Calculated properties

Task: estimate the RPBE//rev-vdW-DF2 result for Al–N(CH₃)₂ bond cleavage in Al(N(CH₃)₂)2F* giving Al(N(CH₃)₂)F* + N(CH₃)₂* on the Al termination of Al₃Ti(110).
Answer: energy barrier for the surface reaction from the adsorbed initial state 0.90 eV and transition-state energy relative to the gas-phase reactant -0.52 eV